DFT results

compound, case, functional, remark, max. PE over trajectory frames (perfect lattice taken as zero) [eV]
boron nitride, "primary knock-on boron atom, hexagonal BN structure, bonded to 3 N, 192-atom cell at 0 K, at r2SCAN+rVV10's lattice, kicked about 3° off [-1010], 3° from pointing at a bonded neighbour, on a line that passes 0.1 Å from the N atom 1.4 Å ahead, one trajectory after a recoil of 39.1 eV", HSE06 on r2SCAN geometries, not checked against measurements, 29.43
moly disulfide, "primary knock-on molybdenum atom, 2H phase, one run with a 15.7 eV PKA bonded to 6 S atoms, 150-atom cell at 0 K, r2SCAN+rVV10 lattice constants, PKA launched ~3° off [0001] and 48° from the vector to a bonded neighbour, aimed 0.2 Å wide of the S atom 4.7 Å in front", HSE06 on r2SCAN geometries, not checked against measurements, 13.05